Simulation summary

amorphous In-Zn oxide (In:Zn = 1:1), metal with a share of the trapped electrons at interstitial H (charge -1; with two electrons trapped on metals) / HSE06 ΔSCF on r2SCAN geometries (remark: not checked against measurements; a learned potential made the glass; without the cell's charged background, about 0.2 eV higher per unit of positive charge; some sites may ionize in a larger cell; most sites include a lasting rearrangement of the glass; most sites are probably less stable than at charge +1) / Zn 2p XPS binding-energy shift from the element's average in the defect-free film (mean over 6 Zn-occupied sites): -0.05 eV / lowest Zn 2p binding energy shift among 6 Zn sites with respect to the Zn average in the defect-free film: -0.42 eV / maximum ΔE_B(Zn 2p) over 6 Zn-occupied sites, referenced to the mean for Zn in the defect-free film: 0.19 eV
amorphous In-Ga-Zn-O (In:Ga:Zn = 1:4:1), Ga atom (bonded to 5 O; to 6 O without the defect; 2.27 Å from the defect) at an O vacancy (charge +2; the missing O was bonded to 1 In and 2 Ga; nearest metals Ga at 2.1 Å, Ga at 2.3 Å, Ga at 2.5 Å, In at 2.9 Å and Ga at 2.9 Å) / HSE06 on r2SCAN geometries (remark: such values missed their lab check; a learned potential made the glass) / NQCC C_Q for Ga-71: 8.1 MHz